Simulation summary

According to r2SCAN+rVV10 with HSE06 band edges, the O interstitial in rhombohedral GeTe (remark: a further charge may be stable; a lower state may be missing; this method missed its lab check) has a q$_{max}$ (stable charge states) of 0.00 e and a q$_{min}$ (lowest stable charge state) of -2 e. At the a collision-limit estimate on ωB97M-V//PBE0-D3(BJ) level, the gas-phase reaction Rh(allyl)(C2H4)2 → Rh(C2H4)2 + allyl (remark: not checked against measurements; unsure, as CCSD(T) disagrees) shows a log10 of an upper bound on the high-pressure rate constant in s⁻¹ at 200 °C of -7.9, a log10 of an upper bound on the high-pressure rate constant in s⁻¹ at 300 °C of -3.2 and a log10 of an upper bound on the high-pressure rate constant in s⁻¹ at 400 °C of 0.2. According to HSE06 hybrid DFT, the complex formed by a F-on-O substitution and a Ge-on-Si substitution in alpha-quartz SiO$_2$ (P3$_2$21, no. 154) (charge 0, spin 1/2, about C1 symmetry, nucleus: Ge with 3 O at 1.75 to 1.77 Å, part of the defect and with the most spin) (remark: the isotropic part lacks core polarization) has a germanium-73 hyperfine tensor eigenvalue closest to zero of -692 MHz, a principal HFCC A(⁷³Ge), intermediate in magnitude of -692 MHz and a ⁷³Ge principal hyperfine coupling constant (largest in magnitude) of -758 MHz. According to r2SCAN meta-GGA, a Ga atom (neighbours O at 1.83, 1.92 and 1.96 Å; H at 2.19 Å; nearest metal Ga at 2.87 Å; 1.34 Å from the defect) with the most spin in its sphere at an O vacancy holding one H (charge 0; as H on metal; the missing O was bonded to 3 Ga; nearest metals Ga at 1.3 Å, Ga at 1.7 Å, Ga at 2.8 Å, Ga at 3.3 Å and Ga at 3.5 Å) in amorphous Ga-Zn-O with Ga:Zn = 5:1 (remark: a learned potential made the glass; this form is never the stable one in HSE06) has a l = 0 component of the spin population in the atom's PAW augmentation sphere of 0.088 electrons, an on-site p spin magnetisation within the PAW radius of 0.073 electrons and a d-orbital spin population in the atom's PAW sphere of 0.009 electrons. At the a collision-limit estimate on PBE0-D3(BJ) level, the gas-phase reaction AsMe2(OiPr) → AsMe2 + OiPr (remark: not checked against measurements) shows a log10 of an upper bound on the high-pressure rate constant in s⁻¹ at 200 °C of -12.6, a log10 of an upper bound on the high-pressure rate constant in s⁻¹ at 300 °C of -7.0 and a log10 of an upper bound on the high-pressure rate constant in s⁻¹ at 400 °C of -3.1. According to transition-state theory on r2SCAN+rVV10 (no better than guessing on published processes), the initial uptake of MoO2Br2 after the inhibitor acetylacetone (enol) (100 Pa; a full layer wherever it stays) on clean Mo(110) compared with amorphous SiO$_2$ with an OH density of 4.1 nm⁻² (precursor at 10 Pa) (remark: this method missed its lab check on sticking probabilities; first steps on ideal surfaces, not a film's selectivity; one patch of a glass that a learned potential made; the limits are for a further step that takes 1 s or no time; the slab has a lower form; this approach missed its lab check on selectivity; uptake on Mo(110) is rough) has a lower bound on log10(r$_{uptake}$ on Mo(110) / r$_{uptake}$ on SiO$_2$) at 250 °C of -0.6, a lower bound on log10(r$_{uptake}$ on Mo(110) / r$_{uptake}$ on SiO$_2$) at 400 °C of -3.0, a lower bound on log10(r$_{uptake}$ on Mo(110) / r$_{uptake}$ on SiO$_2$) at 550 °C of -4.9, an orders of magnitude by which uptake on Mo(110) is faster than on SiO$_2$ at 250 °C, upper limit of 1.9, an orders of magnitude by which uptake on Mo(110) is faster than on SiO$_2$ at 400 °C, upper limit of 1.7 and an orders of magnitude by which uptake on Mo(110) is faster than on SiO$_2$ at 550 °C, upper limit of 1.4. According to r2SCAN + Boltzmann transport with a constant mean free path, LaRe$_2$Si$_2$ (Imma, no. 74) (r2SCAN structure, axes a < b < c) (remark: not checked against measurements) has a transverse orbital magnetoresistance Δρ/ρ at Bλ = 100 T nm (averaged over three axes) of 1.8 %, a transverse orbital magnetoresistance Δρ/ρ at Bλ = 1000 T nm (averaged over three axes) of 59 %, an orbital LMR at B × MFP = 100 T nm (mean of three axes) of 0.82 % and an orbital LMR at B × MFP = 1000 T nm (mean of three axes) of 18 %. According to harmonic transition-state theory on RPBE//rev-vdW-DF2, the surface reaction AlI$_2$_ads → AlI_ads + I_ads on CoAl(110), Al/Co termination (remark: a bond is so stretched that an adsorbate may be little more than its pieces) has a log10 k$_{fwd}$ (s⁻¹) at 200 °C of 11.2, a log10 k$_{fwd}$ (s⁻¹) at 300 °C of 11.5 and a log10 k$_{fwd}$ (s⁻¹) at 400 °C of 11.7. According to ωB97M-V/SMD//B3LYP-D4 with 12 explicit outer waters, the ionization of [Al(HSO$_4$)(H$_2$O)$_5$]²⁺ in water to H⁺ and the conjugate base [Al(SO$_4$)(H$_2$O)$_5$]⁺ (ligand, in any protonation state: sulfate) (remark: this method missed its lab check; the method's mean absolute error on like measurements is 1.6 log units; a species often fell apart among outer waters) has a pK_a at 25 °C of -3.4 and a standard Gibbs free energy of reaction at 25 °C of -19.2 kJ mol⁻¹. At the DFT (PBEsol) level, a freestanding 1.18 nm (100) film of Pt (Fm$\bar{3}$m, no. 225) (6 atomic layers) shows a DOS at E$_F$ of 2.00 states/(eV atom). At the r2SCAN on r2SCAN+rVV10 geometries level, intact adsorbed SiMe2(NMe2)2 on hydroxylated monoclinic ZrO2(-111), with 4.5 bridging OH per nm² (coverage 0.75 per nm²) (remark: a bond of the surface opens) shows a vacuum level (VL) shift due to the adsorbate, referenced to the adsorbate-free surface of -0.60 eV. According to optB88-vdW//rev-vdW-DF2, MoH(CO)* → MoH* + CO* on Mo(110) (remark: the same calculation in rev-vdW-DF2 missed its lab check) has an activation barrier relative to the adsorbed reactant of 0.58 eV. According to scalar-relativistic r2SCAN, a single gas-phase pair of neutral Ag and La atoms (lowest electronic state found) has an energy of the highest occupied orbital at an internuclear distance of 0.8 Å of -3.28 eV, an energy of the highest occupied orbital at an internuclear distance of 0.9 Å of -2.50 eV, an energy of the highest occupied orbital at an internuclear distance of 1 Å of -2.56 eV, an energy of the highest occupied orbital at an internuclear distance of 1.1 Å of -2.95 eV, an energy of the highest occupied orbital at an internuclear distance of 1.2 Å of -3.16 eV and an energy of the highest occupied orbital at an internuclear distance of 1.3 Å of -3.25 eV. At the rev-vdW-DF2 level, an antiparallel bilayer of SnS2 sliding from AbC AcB to AbC BaC stacking (at +2% biaxial strain, sites lettered from the bottom, anions in capitals) (remark: not checked against measurements) shows a unit-cell parameter frozen at the single-layer value for the imposed strain of 3.750 Å, a change in the potential step ΔV = V(vacuum above) − V(vacuum below) of -54.8 mV, a 2D ferroelectric polarization (half the magnitude of the out-of-plane dipole change per area on switching) of 0.243 pC/m, a monolayer C$_{11}$^2D of 61.3 N/m and a monolayer C$_{12}$^2D of 13.4 N/m. At the binary-encounter-Bethe (BEB) theory on Hartree-Fock orbitals with an ωB97M-V threshold level, gaseous AsH2(OSiMe3) (name: (trimethylsiloxy)arsine) (remark: not checked against measurements) shows a total electron-impact ionization cross section Q$_{ion}$(70 eV) of 17.2 Å², a total electron-impact ionization cross section Q$_{ion}$(100 eV) of 16.6 Å², a total electron-impact ionization cross section Q$_{ion}$(200 eV) of 13.0 Å², a total electron-impact ionization cross section Q$_{ion}$(500 eV) of 7.55 Å² and a total electron-impact ionization cross section Q$_{ion}$(1000 eV) of 4.55 Å². At the r2SCAN-D4//ωB97X-D3(BJ) level, gas-phase NbCl$_5$⁺ production via e⁻ + NbCl$_5$(CO) → NbCl$_5$⁺ + CO + 2e⁻ (remark: not checked against measurements) shows a thermochemical threshold at 0 K of 10.39 eV.